At the hybrid DFT (HSE06) level, a defect pair of substitutional Si on the Ga site and an In monovacancy in indium gallium zinc oxide in P2/m (Ga and Zn ordered in rows, charge -1, spin 1/2, on the In site with 6 O at a mean 2.19 Å, about C1 symmetry, nucleus: Zn with 5 O at 1.96 to 2.18 Å, 2.02 Å from the atom with the most spin) (remark: the isotropic part lacks core polarization) shows a ⁶⁷Zn HFC tensor eigenvalue of least magnitude of -15.8 MHz, an intermediate-magnitude principal value of the ⁶⁷Zn hyperfine tensor of -21.6 MHz and a ⁶⁷Zn principal hyperfine coupling constant (largest in magnitude) of -22.1 MHz.
According to hybrid DFT (HSE06), a defect pair of substitutional Cu on the Zn site and a Zn monovacancy in zinc monoxide (charge -1, spin 1, about Cs symmetry, nucleus: Zn with 4 O at 1.96 to 2.01 Å, 3.28 Å from the atom with the most spin, mean of 2 alike) (remark: the isotropic part lacks core polarization) has a ⁶⁷Zn HFC tensor eigenvalue of least magnitude of -2.10 MHz, an intermediate-magnitude principal value of the ⁶⁷Zn hyperfine tensor of -2.34 MHz and a ⁶⁷Zn principal hyperfine coupling constant (largest in magnitude) of -2.89 MHz.